Calculations on a (001)-oriented slab of MgO4Ru (~8 Å thick ({101} of the parent tetragonal lattice), outermost O replaced by S) with HSE06 (remark: doubtful: the cells may be in different spin or electronic states, so their differences needn't come from the stated change) yield a magnetic moment of 0.3 Bohr magnetons per atom. With TM, we obtain for a neutral missing palladium atom (site 4 of 4) in Ca3MgPd8 (Cm, No. 8) (36-atom cell, μi = μi(pure element)) (remark: doubtful: it includes the strain energy of another functional's geometry) a formation energy of 1.9 eV. With r2SCAN, we obtain for a neutral missing lanthanum atom (site 1 of 2) in CLa6O5 (C2/m, No. 12) (36-atom cell, μi = μi(pure element)) a formation energy of 2.4 eV. With HSE06, we obtain for the (010) surface of CaNbBi2O8 (Cmmm) (10.7 Å film) a work function φ of 6.1 eV.